Simulation summary

r2SCAN with the gap of HSE06, with independent particles gives Be2MgAs2 (P-3m1) a film k at 365 nm of 0.05 and a real part of the film's complex refractive index at 365 nm of 4.30.
r2SCAN, with independent particles gives Sc3TaN4 (R-3m) a film k at 365 nm of 0.82 and a real part of the film's complex refractive index at 365 nm of 2.36.
r2SCAN, with independent particles gives zirconium thallium carbide (P63/mmc) a film k at 365 nm of 2.12 and a real part of the film's complex refractive index at 365 nm of 2.57.
r2SCAN, with independent particles gives anti-ThCr2Si2-type BiGd2O2 a film k at 365 nm of 1.06 and a real part of the film's complex refractive index at 365 nm of 2.77.
r2SCAN, with independent particles gives In9Au4Ca11 (Cmmm) a film k at 365 nm of 2.40 and a real part of the film's complex refractive index at 365 nm of 1.72.
r2SCAN, with independent particles gives ordered YGe0.25Si0.75 (Pmm2) a film k at 365 nm of 2.47 and a real part of the film's complex refractive index at 365 nm of 2.88.
r2SCAN, with independent particles predicts that beta-GaCo has a film k at 365 nm of 1.51 and a real part of the film's complex refractive index at 365 nm of 2.32.
r2SCAN, with independent particles predicts that LaNi4Pt (Cmmm) has a film k at 365 nm of 2.72 and a real part of the film's complex refractive index at 365 nm of 2.04.
r2SCAN, with independent particles predicts that Ti2CrSe4 (C2/m) has a film k at 365 nm of 1.48 and a real part of the film's complex refractive index at 365 nm of 2.76.